[r²SCAN+rVV10] C2H6 adsorption on clean Ia-3 Y2O3(111), non-dissociative adsorption, θ = 0.52 nm⁻²: shortest H-Y bond length between adsorbate and surface = 2.64 Å, largest Δd(C-H) on adsorption = 0.008 Å, largest change in C-C bond length on adsorption = 0.001 Å